DFT results

Crystal  System  Method  Remark  Result
monoclinic HfO2(-111) hydroxylated to 2.3 OH/nm² at terminal sites and 2.3 OH/nm² at bridging sites  reaction Hf(NMe2)4 → Hf(NMe2)3* + NMe2* (with further changes of bonds; Hf(NMe2)4 = tetrakis(dimethylamido)hafnium), 1.31 nm² cell, gas at 10 Pa  transition-state theory on ωB97M-V//r²SCAN+rVV10  r2SCAN+rVV10 missed its lab check on sticking probabilities; other bonds change too; with estimated vibrations  log10 of the net rate per site in s⁻¹ at 150 °C, ignoring competing reactions 3.2; log10 of the net rate per site in s⁻¹ at 250 °C, ignoring competing reactions 4.0; log10 of the net rate per site in s⁻¹ at 350 °C, ignoring competing reactions 4.0; log10 of the net rate per site in s⁻¹ at 450 °C, ignoring competing reactions 4.0
the reaction Ta(NH2)Cl4* → Ta(HCl)(NH)Cl3* on N-terminated ε-TaN(10-11)  -  harmonic transition-state theory on optB88-vdW//rev-vdW-DF2  the same calculation in rev-vdW-DF2 missed its lab check on barriers; a bond is so stretched that an adsorbate may be little more than its pieces; the barrier may be far too high, as the path may not begin at the reactant's lowest pose  log10(k_1/s⁻¹), forward step, T = 200 °C -2.7; log10(k_1/s⁻¹), forward step, T = 300 °C 0.2; log10(k_1/s⁻¹), forward step, T = 400 °C 2.2